Simulation summary

When tetragonal Ti5Ni3 intermetallic [P4/mmm] is calculated with DFT (PBEsol), the frequency of the lowest Γ-point optical mode (negative values denote imaginary frequencies) is 80.25 cm-1. When a Cd dopant on a Ti site in tetragonal Ba3Ti2O6 (barium titanium oxide) [I4/mmm] (sublattice concentration 1/6) is calculated with DFT (r2SCAN), the a is 4.058 Å, the unit-cell edge length c is 21.62 Å, the ⟨dNN⟩ (dopant site, 5-fold coordination) is 2.516 Å and the relative change in mean atomic volume is 3.015 %.